DFT results

We ran rev-vdW-DF2 on MoCl5 on bare θ-TaN(0001) with an Ta outermost layer (coverage 1.12 per nm², reacted: split into MoCl2 (on Ta) and 3 × Cl (on Ta), 3 Mo-Cl bonds opened) (remark: the surface is metastable, as it has a lower form) and found that its min. d(Mo–Ta), adsorbate Mo to surface Ta is 2.55 Å.